[transition-state theory on HSE06-D3(BJ)//r²SCAN+rVV10 with a ωB97M-V cluster correction] a-SiO₂ with 4.1 Si-CH₃ groups/nm², etch step (*O)2Si(CH3)2 + HF(g) + HF(g) → (*O)SiF(CH3)2 + *OH + HF(g) (HF breaking the Si-O back bond, with a second HF as the proton's relay), at the silicon atom that originally has 1.64 and 1.65 Å Si-O bonds and 1.84 and 1.85 Å Si-C bonds, losing the 1.65 Å bond, 1.45 nm² per cell (remark: r2SCAN+rVV10 missed its lab check on barriers; may include the release of crowding strain; one patch of a glass that a learned potential made; one site of one small amorphous model): log10 of the rate constant in s⁻¹ for passage from the adsorbed state through the TS at 25 °C = -6.6, log10 of the rate constant in s⁻¹ for passage from the adsorbed state through the TS at 250 °C = 1.0, log10 of the rate constant in s⁻¹ for passage from the adsorbed state through the TS at 600 °C = 5.1